monoclinic ZrO2 in P21/c, #14, N_{i} center, net magnetization 0 μB (q = -1), 1 μB (q = -2); DD-r²SCAN (remark: a lower electronic state was found; one charge is never the lowest (negative U); the host also self-traps holes; such values missed their lab check); vertical PL energy, valence band hole captured by the defect at q = -2: 1.44 eV